| compound | space group | functional | remark | result |
|---|---|---|---|---|
| Al2Co3Mn(1 1 0) surface | P4/mmm | PET-MAD, on structures that it relaxed and DFT didn't | on (110), with the saddle 0.53 eV below the gas | dissociative adsorption barrier of gas-phase N2 (MLIP, on MLIP-relaxed structures) 0.00 eV |
| Hf3BN2(0 1 0) surface | Immm | PET-MAD, on structures that it relaxed and DFT didn't | on (010), next to B and Hf | dissociative adsorption barrier of gas-phase N2 (MLIP, on MLIP-relaxed structures) 0.35 eV; N2 dissociation barrier from the adsorbed state, with energies and relaxed structures from a machine-learned interatomic potential 0.19 eV; dissociative adsorption energy of N2 with fragments on neighboring sites, relaxed and evaluated with a machine-learned potential -3.13 eV |